Calculated properties

LDA on r2SCAN+rVV10 geometries run on shorted KNbO3 FeCAP (P4mm phase, (001) orientation) with RuO2-terminated SrRuO3(001) on both sides, 17-cation-layer film, KO termination, SrRuO3 (cubic perovskite) strained to the film lattice, abrupt monodomain model (remark: not checked against measurements; sensitive to spin; a band edge may be pinned at the Fermi level) finished: through-thickness electric field in the film (positive along P, negative against it) = -2.5 MV/cm
PBEsol on r2SCAN+rVV10 geometries run on wurtzite-phase AlN (0001) layer between two grounded Ti (0001) contacts, 8 cation planes thick, hcp Ti strained to fit the film, single domain (remark: not checked against measurements; the electrode is strained by up to 5.9%; an interface reacted) finished: through-thickness electric field in the film (positive along P, negative against it) = 5.5 MV/cm
LDA on r2SCAN+rVV10 geometries run on a shorted capacitor of polar (Pca21) Hf0.5Zr0.5O2 (001) between Mo(110) electrodes, 8 cation planes thick, ordered alloy, bcc Mo strained to fit the film, abrupt single-domain model, polarization counted from cubic fluorite, with Ti in place of all the outermost cations at its top interface, polarized toward the top interface (remark: not checked against measurements) finished: through-thickness electric field in the film (positive along P, negative against it) = 1.3 MV/cm
RPBE on r2SCAN+rVV10 geometries run on short-circuited Mo(110)/wurtzite AlN(0001)/Mo(110) capacitor, monodomain ferroelectric 8 cation layers thick, bcc Mo strained to be commensurate with it, sharp interfaces (remark: not checked against measurements) finished: through-thickness electric field in the film (positive along P, negative against it) = 3.5 MV/cm